Within DFT (r2SCAN), TiCu4In5 (Cmmm) is found to have a magnetization M of 0.00 μ_B/atom. Within RPBE, the (10-14) surface of NpHfC2 (R-3m) (remark: on (10−14), next to C and Np) is found to have an activation barrier Ea for dissociating gaseous N2 on the surface, calculated with the RPBE functional of 1.16 eV. MgSeO4·2H2O (R3) was studied in DFT (r2SCAN), where its magnetization M equals 0.00 μ_B/atom. Within DFT (r2SCAN), a (11-20)-oriented surface of AlMo(PO4)3 (R-3) is found to have a valence band maximum below the vacuum level of 8.53 eV. SrCu2GeSe4 (Ama2) was studied in r2SCAN, without spin-orbit coupling, at 300 K, where its electron effective mass for density of states calculations equals 0.97 m_e and its m*_DOS,h equals 1.80 m_e. The (0001) surface of Li2Ti7N8 (P-3m1) was studied in DFT (r2SCAN), where its surface energy per unit area equals 0.25 J m⁻². Within r2SCAN+rVV10, NaGaSe2 (I4/mcm) is found to have a calculated Eg of 2.06 eV. Within DFT (r2SCAN), LiFeO2 (C2/m) is found to have a calculated minimum direct band gap of 0.54 eV. Within DFT (r2SCAN), Y2ThNi2 (C2/m) (species: H2) is found to have a negative of the reaction energy for H2 uptake of 2.38 eV per molecule and a gravimetric H2 uptake in the first step of 0.38 %. NdCo4B4 (P4_2/n) was studied in DFT (r2SCAN) (remark: 4f levels left out), where its calculated Eg equals 0.00 eV. Within DFT (r2SCAN), NaTa7W6Bi2 (P4/mmm) is found to have a magnetization M of 0.00 μ_B/atom. V2Mo2C3 (C2/m) was studied in DFT (r2SCAN), where its elastic shear modulus equals 166 GPa and its Young's modulus equals 409 GPa.